Computed values

Calculations on monoclinic Ti₄AsPS₄ [No. 10] with BEEF-vdW yield a density of states within about 0.4 eV of the Fermi level of 0.591 states/eV per atom.
Calculations on tetragonal MoWCdSrO₈ [No. 82] with HSE06 yield a volume of 14 Å³ per atom.